We ran GGA-PBEsol on a Na adatom on Pt(100) (remark: the same calculation in r2SCAN+rVV10 missed its lab check on metal adatoms) and found that its adatom adsorption energy E_ads (gas-phase atom as zero, negative if bound) is -3.196 eV.

We ran RPBE on a Ge adatom on Al(110) (remark: not checked against measurements) and found that its adatom adsorption energy E_ads (gas-phase atom as zero, negative if bound) is -3.984 eV.